Computed values

At the HSE06 level, NaLuFeO3 (space group Cmcm) shows a largest sphere-integrated Fe moment magnitude of 3.08 μ_B.
At the r²SCAN level, Ir$_{2}$O$_{2}$F$_{3}$ (space group C2/c, #15) shows a shear modulus of elasticity of 54.4 GPa, a Young's modulus of 145 GPa, a Poisson ratio of 0.33, a D$_{calc}$ of 9.91 g cm⁻³, a hydrostatic bulk modulus of 143 GPa and an A$_{U}$ of 1.9.
At the r²SCAN level, ScV6Ge6 (space group P6/mmm) shows an average Bader volume of Sc of 11.1 Å^3, an average Bader volume of V of 11.1 Å^3 and an average Bader volume of Ge of 19.5 Å^3.
At the r²SCAN level, the Mössbauer hyperfine parameters of 121Sb in Cu$_{5}$SiSb (space group P4/mmm, #123) shows a Sb isomer shift relative to InSb of 1.35 mm/s, a Sb quadrupole coupling constant of 5.68 mm/s, an EFG tensor eigenvalue V$_{zz}$ for Sb of -13.0 ×10²¹ V/m² and an antimony electric field gradient (EFG) asymmetry parameter of 0.00.
According to r2SCAN + SOC, NaAlTeS (space group Cc) has a spin-splitting energy ΔE (VB) of 130 meV, a k-linear spin-splitting coefficient of the valence band of 0.53 eV Å, a magnitude of the conduction-band spin splitting of 0.00 meV and a conduction-band spin-splitting constant α of 0.15 eV Å.
According to r²SCAN, PtInSn (space group F$\bar{4}$3m, #216) has an imaginary part of the interband dielectric function at 3 eV of 16 and an imaginary part of the interband dielectric function at 5 eV of 6.1.
According to r²SCAN, Zr$_{7}$N$_{8}$ (space group P$\bar{1}$, #2) has a K$_{0}$ of 234 GPa.
According to r2SCAN+U shifted to the HSE06 gap, Bi$_{4}$Al$_{7}$CrO$_{18}$ (space group P2, #3) has a refractive index n along [010] at λ = 589 nm of 1.99, a refractive index at 589 nm approximately along c* of 2.01 and an index of refraction at 7° to the a-axis for a wavelength of 589 nm of 2.02.